When Pt substituting for Na in NaAg2BiBr6 in R3 (1 in 4) is calculated with WC (remark: doubtful), the total spin magnetic moment of the cell is 0.249 μ_B and the maximum spin magnetic moment on a single atom is 0.151 μ_B. When the (010) surface of Nb2WRuO8 in Cmmm (10.3 Å film) is calculated with LDA (remark: doubtful: it includes the strain energy of another functional's geometry), the surface energy is 1.47 J/m^2. We ran HSE06 on Hf9N24Ta2Zr13 in P31m (short dopant–dopant distance) and found that its density of states within about 0.4 eV of the Fermi energy is 0.216 states/eV per atom. We ran PET-OMat-S+D3(BJ) (machine-learned potential) on PbBrI in P-62m and found that its Hill-averaged shear modulus G_H is 9.17 GPa, its VRH-averaged elastic modulus E is 25.39 GPa, its elastic modulus C11 is 45.26 GPa, its elastic modulus C12 is 37.18 GPa, its elastic modulus C13 is 30.98 GPa and its elastic modulus C33 is 43.28 GPa. When Ga_Fe in Ba3CaFe2O9 in P-3m1 (1 in every 6 substituted) is calculated with HSE06, the computed largest eigenvalue gap in the neighborhood of the Fermi level is 0.953 eV, the computed energy separation between the highest filled and lowest empty states is 0.593 eV, the total spin magnetic moment of the cell is 1 μ_B and the maximum spin magnetic moment on a single atom is 2.816 μ_B. When the (010) surface of YPt2In in P21/m (10.9 Å film) is calculated with HSE06, the work function Φ is 4.10 eV. We ran PET-MAD-S 1.6 (machine-learned potential) on Sc6SnZn5 in Cmmm and found that its formation enthalpy is -0.47 eV per atom. We ran MS0 on the (110) Pt4Sn surface in I4/m (8.9 Å slab) and found that its density of states within about 0.2 eV of the Fermi energy is 0.815 states/eV per atom. When Fe_Mn (site 1 of 2) in Cs2Mn3Se4 in Ibam (1 in every 12 substituted) is calculated with r²SCAN (remark: not the ground state), the substitution energy is 1.37 eV. We ran r2SCAN+rVV10 on Cu substituting for Ge in MnCo2Ge in Fm-3m (1 in 8) and found that its density of states within about 0.4 eV of the Fermi energy is 0.470 states/eV per atom, its near-E_F spin polarization is 23.16 %, its total spin magnetic moment of the cell is 41.52 μ_B and its maximum spin magnetic moment on a single atom is 3.225 μ_B. When the (010) Co3Mn2Si surface in Cmmm (17.9 Å slab) is calculated with r²SCAN, the density of states within about 0.2 eV of the Fermi energy is 0.422 states/eV per atom, the near-E_F spin polarization is 50.31 % and the maximum spin magnetic moment on a single atom is 3.729 μ_B. When v_I[0] (site 3 of 3) in I5LiNa4 in R-3m (30 atoms/cell) is calculated with r²SCAN, the total spin magnetic moment of the cell is 1 μ_B and the maximum spin magnetic moment on a single atom is 0.043 μ_B. When N substituting for O (4-fold site) in KSbP2O8 in R-3 (1 in 32) is calculated with DD-RSH-CAM, the total spin magnetic moment of the cell is 1 μ_B and the maximum spin magnetic moment on a single atom is 0.674 μ_B. When a (0001) slab of Al (aluminum) (~14 Å thick, outermost Al replaced by Ti) is calculated with rMS-RPBEl, the computed E_g is 0.00 eV. When v_Cl[0] (site 3 of 3) in TaCl4 (tantalum tetrachloride) in C2/m (40 atoms/cell) is calculated with PBEsol+SOC, the total spin magnetic moment of the cell is 0.979 μ_B, the maximum spin magnetic moment on a single atom is 0.308 μ_B and the max. abs. orbital moment on a single atom is 0.102 μ_B. When the (100) Cl6Cs2HgPd surface in I4/mmm (11.1 Å slab) is calculated with HSE06, the computed E_g is 2.69 eV. We ran r²SCAN on CuGaSe4Si in I-4 and found that its cell length a is 5.629 Å and its unit-cell edge length c is 10.28 Å. We ran rVV10 on a sheet of GeAsSe in C2/m (1 layer) and found that its computed direct gap E_g,dir is 0.500 eV. When a (0001) slab of Co2Y3 (~12 Å thick, outermost Y replaced by La) is calculated with PBEsol, the density of states within about 0.2 eV of the Fermi energy is 0.588 states/eV per atom. When a (010) slab of Rh2Ti (~12 Å thick, outermost Ti replaced by Ta) is calculated with HSE06, the work function Φ is 4.88 eV. We ran r2SCAN+D4 on the (010) Ag2GaS3 surface in Cc (6.0 Å slab) and found that its density of states within about 0.2 eV of the Fermi energy is 0.826 states/eV per atom. We ran r2SCAN+SOC on v_Ir[0] in Ca4Ir in Pm-3m (40 atoms/cell) and found that its density of states within about 0.4 eV of the Fermi energy is 0.667 states/eV per atom. When Ga_Al in AlMo3PtTi3 in R3 (1 in every 4 substituted) is calculated with PET-OMAD-S (machine-learned potential), the substitution energy is -0.08 eV. We ran r2SCAN+SOC on the (110) surface of Hf4VC5 in I4/mmm (9.1 Å film) and found that its density of states within about 0.2 eV of the Fermi energy is 0.225 states/eV per atom.